- diamond cubic Si in Fd-3m, Pt on Si's site next to Sn on Si's site: HSE06 association energy (Pt(Si)^•• + Sn(Si)^× -> (Pt(Si)-Sn(Si))^••, > 0 is attractive) 0.24 eV, association energy (Pt(Si)^• + Sn(Si)^× -> (Pt(Si)-Sn(Si))^•, > 0 is attractive) 0.23 eV, association energy (Pt(Si)^× + Sn(Si)^× -> (Pt(Si)-Sn(Si))^×, > 0 is attractive) 0.25 eV, association energy (Pt(Si)′ + Sn(Si)^× -> (Pt(Si)-Sn(Si))′, > 0 is attractive) 0.11 eV
- rutile SnO2 in P42/mnm, F on O's site next to F on O's site: HSE06 association energy (Fermi energy at the valence band edge, > 0 is attractive) -0.24 eV, association energy (Fermi energy at mid-gap, > 0 is attractive) -0.24 eV, association energy (Fermi energy at the conduction band edge, > 0 is attractive) -0.24 eV, association energy (neutral pair from neutral constituents, > 0 is attractive) -0.24 eV
- GaN, C(Ga)-Mn(Ga): r²SCAN association energy (C(Ga)^• + Mn(Ga)^•• -> (C(Ga)-Mn(Ga))^•••, > 0 is attractive) 0.24 eV, association energy (C(Ga)^• + Mn(Ga)^• -> (C(Ga)-Mn(Ga))^••, > 0 is attractive) 0.19 eV, association energy (C(Ga)^• + Mn(Ga)^× -> (C(Ga)-Mn(Ga))^•, > 0 is attractive) 0.38 eV, association energy (C(Ga)^• + Mn(Ga)′ -> (C(Ga)-Mn(Ga))^×, > 0 is attractive) 0.87 eV
- beta-Ga2O3 in C2/m, C on O's site next to C on O's site: PBE0 association energy (C(O)^× + C(O)^• -> (C(O)-C(O))^•, > 0 is attractive) 3.22 eV, association energy (C(O)′ + C(O)^× -> (C(O)-C(O))′, > 0 is attractive) 2.95 eV, association energy (C(O)′ + C(O)′ -> (C(O)-C(O))′′, > 0 is attractive) 3.15 eV